[RPBE on r2SCAN+rVV10 geometries] MFM capacitor at V = 0 (film: Pca21 Hf0.5Zr0.5O2 (001), both electrodes: TiN (111) with Ti termination), 8 cation planes thick, ordered alloy, rock-salt TiN strained to fit the film, abrupt single-domain model, polarization counted from cubic fluorite, with 1/2 O added and 1/2 H added for each outermost cation at its top interface, polarized toward the top interface (remark: not checked against measurements; the reference film became distorted at an interface): change in the top electron barrier on going from the stoichiometric to the off-stoichiometric interface = 0.61 eV